rev-vdW-DF2 run on NbWS2Se2 [Pm], -0.8% biaxial strain in the (001) plane finished: electronic density of states near the Fermi level (within about 0.4 eV) = 0.405 states/eV per atom, E(ε) − E(0) = 2.035 meV atom⁻¹, avg. in-plane stress (+ = tension) = -1.859 GPa
BEEF-vdW run on C8H6As2O2Te4 [P-1], pressure: 1.5 GPa (remark: doubtful: the cell isn't fully relaxed) finished: electronic density of states near the Fermi level (within about 0.4 eV) = 0.142 states/eV per atom
MS0 run on Sc4PAsBi2 [P2/m], P2/m ordering, 46% unlike pairs finished: electronic density of states near the Fermi level (within about 0.4 eV) = 0.255 states/eV per atom
WC run on Zn2NiCoSc2 [C2/m] finished: electronic density of states near the Fermi level (within about 0.4 eV) = 0.780 states/eV per atom
revTPSS run on TaSr6O8 [Fm-3m], under biaxial strain of -1% in the (001) plane finished: electronic density of states near the Fermi level (within about 0.4 eV) = 0.304 states/eV per atom
hybrid DFT (HSE06) run on RuCoNi2Si8 [R-3m], -1% uniaxial strain along [1-100] finished: electronic density of states near the Fermi level (within about 0.4 eV) = 0.209 states/eV per atom
DFT (LDA) run on Bi2Ba3N7 [I4/mmm] finished: electronic density of states near the Fermi level (within about 0.4 eV) = 1.074 states/eV per atom
rev-vdW-DF2 run on Mo3TiSe5Te3 [Cm], under biaxial strain of +2.25% in the (100) plane finished: electronic density of states near the Fermi level (within about 0.4 eV) = 0.416 states/eV per atom, E(ε) − E(0) = 9.933 meV atom⁻¹, avg. in-plane stress (+ = tension) = 3.063 GPa